Simulation summary

| Formula | Space group | Case | Method | Remark | Result |
|---|---|---|---|---|---|
| SnO2 | C2/m | - | PBEsol | - | lowest optical-branch frequency at the BZ center (negative for an imaginary mode) 113.7 cm^-1 |
| Sc2RhPt | P4/mmm | - | PBEsol | - | lowest optical-branch frequency at the BZ center (negative for an imaginary mode) 95.99 cm^-1 |
| BI3 | P63/m | at 6 gigapascals | rVV10 | - | lowest optical-branch frequency at the BZ center (negative for an imaginary mode) 50.69 cm^-1 |
| RaMgPH | P3m1 | - | r²SCAN | - | lowest optical-branch frequency at the BZ center (negative for an imaginary mode) 120.2 cm^-1; mean electronic dielectric constant ε∞ 6.678; isotropically averaged refractive index n(λ → ∞) 2.584; Δn (ne − no) -0.071 |
| antiperovskite HgMn3N | Pm-3m | - | PET-OMat-S (machine-learned potential) | not the ground state | lowest optical-branch frequency at the BZ center (negative for an imaginary mode) 138.1 cm^-1 |
| Ga2ZnSTe2Se | P1 | +1.6% biaxial strain parallel to (100), zero out-of-plane strain | r²SCAN | - | lowest optical-branch frequency at the BZ center (negative for an imaginary mode) 67.33 cm^-1; mean electronic dielectric constant ε∞ 7.477; isotropically averaged refractive index n(λ → ∞) 2.734 |
| ZnAl2GeO6 | R3 | cell parameters taken from Sc2ZnGeO6 | HSE06 | - | lowest optical-branch frequency at the BZ center (negative for an imaginary mode) 49.86 cm^-1 |
| TiSi3C4 | P3m1 | [0001] axis strained uniaxially by +0.8% | r²SCAN | - | lowest optical-branch frequency at the BZ center (negative for an imaginary mode) 116.0 cm^-1; κl,avg (300 K) 138.0 W/m-K; phonon thermal conductivity perpendicular to the c-axis at 300 K 180.0 W/m-K; c-axis κ_lat at 300 K 53.84 W/m-K; isotropic average of the lattice thermal conductivity tensor at 300 K in the absence of isotopic disorder 156.2 W/m-K |